Calculations on ZrVO4 in I41/a with DFT-r2SCAN yield a volume of 11 Å³/atom.